{"compound": "cubic AlCo2Zr", "space_group": "Pm-3m, no. 221", "method": "rev-vdW-DF2", "remark": "doubtful: it includes the strain energy of another functional's geometry", "formation energy [eV per atom]": -0.4}
{"compound": "tetragonal Co8Fe", "space_group": "I4/mmm, no. 139", "method": "optPBE-vdW", "remark": "doubtful: it includes the strain energy of another functional's geometry", "formation energy [eV per atom]": 0.0}
{"compound": "monoclinic Al3Ga2BSb6", "space_group": "Cm, no. 8", "method": "MACE-MPA-0 (machine-learned potential)", "formation energy [eV per atom]": 0.0}
{"compound": "tetragonal Hg2Cd2SeTe3", "space_group": "P-4m2, no. 115", "method": "r2SCAN meta-GGA", "formation energy [eV per atom]": -0.4}
{"compound": "tetragonal Zn2CuAg", "space_group": "I-4m2, no. 119", "method": "PET-MAD-S 1.6 (machine-learned potential)", "formation energy [eV per atom]": 0.0}
{"compound": "ReB2-type WB2", "space_group": "P63/mmc", "method": "r2SCAN meta-GGA", "formation energy [eV per atom]": -0.4}
{"compound": "tetragonal AlCu2LaMg", "space_group": "I-4m2, no. 119", "method": "HSE06 hybrid DFT", "remark": "doubtful: it includes the strain energy of another functional's geometry", "formation energy [eV per atom]": -0.3}
{"compound": "orthorhombic Cu4Y3Si4", "space_group": "Immm, no. 71", "method": "DFT (PBEsol)", "formation energy [eV per atom]": -0.7}
{"compound": "tetragonal Ga3MoZr4", "space_group": "I4/mcm, no. 140", "method": "r2SCAN meta-GGA", "formation energy [eV per atom]": -0.5}
{"compound": "orthorhombic CdAg2SiS2Se2", "space_group": "Fmm2, no. 42", "method": "optPBE-vdW", "remark": "doubtful: it includes the strain energy of another functional's geometry", "formation energy [eV per atom]": -0.4}
{"compound": "monoclinic Cu10MoV", "space_group": "C2/m, no. 12", "method": "DFT (PBEsol)", "formation energy [eV per atom]": 0.2}
{"compound": "trigonal Nb2Na2Se3S", "space_group": "P3m1, no. 156", "method": "r2SCAN meta-GGA", "formation energy [eV per atom]": -1.3}